Computed values

[DFT-PBEsol] Pt diffusion along the Σ11 (113)[1-10] symmetric tilt grain boundary in fcc Ir (remark: the same calculation in r2SCAN missed its lab check): ΔE_seg (reference: most stable solute site in bulk Ir, negative = segregation favored) = -0.18 eV